Calculated properties

S substituting for Rh at the Σ3 (112)[1-10] symmetric tilt grain boundary in CsCl-type RhAl, one solute atom per 0.87 nm²
functional: PBEsol
remark: not checked against measurements
segregation energy at the most stable site, relative to a substitutional site in bulk RhAl (negative = favorable segregation): -1.43 eV